Calculated properties

1. rhombohedral Ga2PdRhSc4 (R-3m), W(Sc) defect (next to 4 Ga, 3 Pd and 1 Rh), substitution level 1/16: r²SCAN mean density of states in a window of roughly ±0.4 eV centred on EF 0.561 states/eV per atom
2. tetragonal CuAuSrSi2 (I-4m2), Ni(Cu) defect, substitution level 1/5: LDA mean density of states in a window of roughly ±0.4 eV centred on EF 0.370 states/eV per atom
3. tetragonal Rh5Ir4 (I4/mmm), Rh(Ir)^× defect, 27-atom simulation cell: r2SCAN+D3(BJ)-ATM mean density of states in a window of roughly ±0.4 eV centred on EF 1.105 states/eV per atom
4. orthorhombic AlAu (Pnma), Ag(Au) defect, 12.5% Ag-doped: HSE06 (remark: doubtful: the cells may differ in a second way, such as a distortion that only some of them made, so their differences needn't come from the stated change) mean density of states in a window of roughly ±0.4 eV centred on EF 0.191 states/eV per atom
5. trigonal Al3Cu2 (P-3m1), Ag(Al) defect (11-fold site), substitution level 1/18: r²SCAN mean density of states in a window of roughly ±0.4 eV centred on EF 0.235 states/eV per atom
6. TaNi6Ga (P-6m2): SOGGA mean density of states in a window of roughly ±0.4 eV centred on EF 0.618 states/eV per atom
7. cubic PtEuGe (P213), La(Eu) defect, substitution level 1/8: GGA-PBEsol mean density of states in a window of roughly ±0.4 eV centred on EF 2.304 states/eV per atom, DOS spin polarization near EF 86.20 %, total magnetic moment per cell 48.55 μ_B, highest spin magnetic moment among all atomic sites 6.782 μ_B
8. orthorhombic Ga2Co (Fddd): GGA-PBEsol mean density of states in a window of roughly ±0.4 eV centred on EF 0.719 states/eV per atom, Voigt–Reuss–Hill shear modulus 49.32 GPa, modulus of elasticity (Hill average) 130.7 GPa, VRH Poisson's ratio 0.325, longitudinal acoustic velocity (polycrystalline average) 4.874 km s⁻¹, polycrystalline transverse sound velocity 2.483 km s⁻¹
9. rhombohedral Hf2CS (R3m), N(S) defect, 6.25% N-doped: OFR2 mean density of states in a window of roughly ±0.4 eV centred on EF 0.112 states/eV per atom
10. orthorhombic Nb2TiSi6 (C222): SCAN+rVV10 mean density of states in a window of roughly ±0.4 eV centred on EF 0.277 states/eV per atom
11. tetragonal PdRu3Ti8 (P4/mmm): SCAN+rVV10 mean density of states in a window of roughly ±0.4 eV centred on EF 0.883 states/eV per atom
12. rhombohedral RhPdSe3 (R-3), He(i)^× defect, 30-atom simulation cell: r²SCAN mean density of states in a window of roughly ±0.4 eV centred on EF 0.506 states/eV per atom